First-principles data

15-atom triangular copper adislands on the (111) face of copper (Cu) in Fm-3m, cubic (unreconstructed, one layer high on the crystal's own sites, 6×6 cell, one bounded by A steps (square microfacets) and one by B steps (triangular microfacets)) was studied in r2SCAN+rVV10 on rescaled PBEsol geometries (remark: not checked against measurements; includes the corners and the periodic images), where its relative energy of the island with A-type edges with respect to the one with B-type edges equals 130 meV and its [E(A-step island) − E(B-step island)]/(perimeter in atomic spacings) equals 7.9 meV.